DFT results

Mn2CoPd2 (space group No. 139), transition: Néel by r2SCAN linear response => linear-response MFA antiferromagnetic transition temperature T_N 1000 K, Weiss constant θ from linear-response Jij 441 K, energy width of the spin-wave dispersion from a linear-response (LR) calculation 588 meV
Li3FeN2 (space group No. 72), transition: Néel by r2SCAN linear response => linear-response MFA antiferromagnetic transition temperature T_N 2690 K, Weiss constant θ from linear-response Jij -3264 K, energy width of the spin-wave dispersion from a linear-response (LR) calculation 326 meV, magnon velocity vm calculated by the linear-response method 120.1 km s⁻¹